| Crystal | Functional | Remark | Result |
|---|---|---|---|
| diamond (001) contacted by PtBi₂ | r²SCAN with HSE06 band edges | this method failed its lab check | n-type barrier height 4.25 eV; p-type barrier height 1.04 eV |
| crystalline TiZrN₂/amorphous Al₂O₃ | r2SCAN | a learned potential made the glass; this method failed its lab check | WF_eff 3.382 eV |
| InAs (110) contacted by TiZn₂ | r²SCAN with HSE06 band edges | this method failed its lab check | n-type barrier height -0.47 eV; p-type barrier height 0.72 eV |
| BAs (001) contacted by Ti₂Pd₃ | r2SCAN | - | interfacial energy per unit area (γ_int) 0.39 J m⁻² |
| CuPd (110)/SiC (10−10) (4H structure) interface | r²SCAN+rVV10 | this method failed its lab check | work of separation 3.17 J m⁻²; work of adhesion (limited to the metal's work of cohesion) 3.17 J m⁻²; wetting angle θ 51 degrees |
| tetragonal MnIr (101)/hexagonal BeO (10-10) interface | r²SCAN+rVV10 with HSE06 band edges | this method failed a lab check: a barrier's change between two metals on one substrate | n-type barrier height 5.34 eV; p-type barrier height 4.26 eV |
| 1L HfSe₂ on an AuIn₂ (111) electrode | r²SCAN+rVV10 | - | ideal work of separation (unrelaxed) 0.453 J m⁻²; out-of-plane spacing between the 2D layer and the electrode 2.753 Å; work function Φ of the contact 4.180 eV; vacuum level shift on adding the 2D layer 0.736 eV |
| InGaP₂ (110) contacted by Er₃Si₅ | r²SCAN with HSE06 band edges | this method failed a lab check: a barrier's change between two contacts on one III–V crystal; this method failed a lab check: a barrier's change between two nitrides or other such compounds on Si or Ge; 4f levels left out | n-type barrier height 0.52 eV; p-type barrier height 1.22 eV |
| cubic V₃Sb (110)/cubic CdS (110) interface | r²SCAN+rVV10 with HSE06 band edges | this method failed a lab check: a barrier's change between two metals on one substrate | n-type barrier height 0.38 eV; p-type barrier height 1.73 eV |
| cubic ThP (100)/tetragonal BaHBr (001) interface | r²SCAN+rVV10 with HSE06 band edges | this method failed a lab check: a barrier's change between two metals on one substrate | n-type barrier height 0.62 eV; p-type barrier height 3.46 eV |
| WGe2 on c-BN(110) | r2SCAN | - | interfacial energy per unit area (γ_int) 4.13 J m⁻² |
| P63/mmc Ru(0001) on I4/mmm SrO2(001) | r²SCAN+rVV10 | this method failed a lab check: work of separation | work of separation 3.44 J m⁻² |
| In0.375Al0.625As/In0.8125Al0.1875As on InP(001) | HSE06+SOC | - | ΔEc (In₀.₈₁₂₅Al₀.₁₈₇₅As relative to In₀.₃₇₅Al₀.₆₂₅As) -0.598 eV; ΔEv (In₀.₃₇₅Al₀.₆₂₅As relative to In₀.₈₁₂₅Al₀.₁₈₇₅As) -0.262 eV; computed energy gap of In₀.₃₇₅Al₀.₆₂₅As 1.611 eV; computed energy gap of In₀.₈₁₂₅Al₀.₁₈₇₅As 0.751 eV |
| Sc (0001)/ZrSiO₄ (100) (zircon structure) interface | r²SCAN+rVV10 | this method failed its lab check | work of separation 1.96 J m⁻²; work of adhesion (limited to the metal's work of cohesion) 1.96 J m⁻²; wetting angle θ 72 degrees |
| amorphous CaHfO₃/Si stack | r2SCAN | a learned potential made the glass; this method failed its lab check | insulator density 5.965 g/cm^3; ε∞ of the gate dielectric 3.475 |
| tetragonal ZnGeAs₂ (100) on top of tetragonal ZnSnP₂ (100), lattice match 2 | r²SCAN+rVV10 with dielectric-dependent hybrid r²SCAN band edges | not checked against measurements | ΔEv (ZnGeAs₂ relative to ZnSnP₂) 0.44 eV; ΔEc (ZnGeAs₂ relative to ZnSnP₂) -0.37 eV |
| P63/mmc Co(0001) on P3121 Se(10-10) | r²SCAN+rVV10 | this method failed a lab check: work of separation | work of separation 2.47 J m⁻² |
| Fm-3m NbN(100) on I4/mmm Y2BiO2(103) | r²SCAN+rVV10 | - | work of separation 1.52 J m⁻²; shortest film–substrate distance 2.12 Å; Φ(NbN) − Φ(Y₂BiO₂) -0.84 eV |
| β-Ga1.5Al0.5O3/β-In0.5Al1.5O3 interface, coherently strained to (010)-oriented β-Ga1.5Al0.5O3 | a dielectric-dependent hybrid+SOC | - | ΔEc (β-In0.5Al1.5O3 relative to β-Ga1.5Al0.5O3) 0.277 eV; computed energy gap of β-Ga1.5Al0.5O3 5.583 eV; computed energy gap of β-In0.5Al1.5O3 6.152 eV |
| cubic ScNi₂ (110)/cubic SrTiO₃ (110) | r²SCAN+rVV10 | this method failed a lab check: work of separation | work of separation 1.85 J m⁻² |
| orthorhombic WTe₂ (001)/orthorhombic Sr₂Sn (101) interface | r²SCAN+rVV10 with HSE06 band edges | this method failed a lab check: a barrier's change between two metals on one substrate | n-type barrier height 0.31 eV; p-type barrier height 0.22 eV |
| crystalline Sc₃Zr/amorphous ZrO₂, interfacial oxygen 4.5 nm⁻² | r²SCAN with HSE06 band edges | a learned potential made the glass; doubtful | p-type barrier height 4.401 eV |
| Pmc21 AlGaN2(010) [wurtzite (10-10)] on I4/mmm Ba4As2O(001) | r²SCAN+rVV10 with HSE06 band edges | - | ΔEv (AlGaN₂ relative to Ba₄As₂O) -1.61 eV; ΔEc (AlGaN₂ relative to Ba₄As₂O) 1.64 eV |
| Mo3Ru on amorphous HfSiO4 | r²SCAN with HSE06 band edges | a learned potential made the glass; doubtful | p-type barrier height 4.588 eV |